Calculated properties

- tetragonal barium tungsten oxide: DFT (PBE) Debye mean of the sound speeds 2.18 km/s, highest sound speed in any direction 4.08 km/s, lowest sound speed in any direction 1.56 km/s, acoustic impedance of a polycrystal 23.1 MRayl, least lattice thermal conductivity at 300 K by Cahill's model 0.60 W/(m K)
- Mn$_2$FeO$_6$ in P2$_1$/c, monoclinic: r2SCAN+U density 5.09 g/cm³, energy above competing phases 64 meV/atom
- isokite (CaMg(PO$_4$)F): r2SCAN meta-GGA net moment 0.00 μB/atom
- ordered ZnTe$_{0.5}$S$_{0.5}$ in P-4m2, tetragonal: r2SCAN+rVV10 density 5.13 g/cm³, energy above competing phases 66 meV/atom, cohesive energy 2.92 eV/atom
- CrSn$_2$TaO$_6$ in R3, rhombohedral: r2SCAN meta-GGA net moment 0.00 μB/atom
- CuBe$_2$AlSe$_4$ in Pmn2$_1$, orthorhombic: HSE06 hybrid DFT theoretical band gap 3.30 eV
- VO2F in P31: r2SCAN+U energy of formation -2.48 eV/atom
- ordered Cs$_{0.75}$Li$_{0.25}$Pb in Pmmn, orthorhombic: r2SCAN meta-GGA net moment 0.00 μB/atom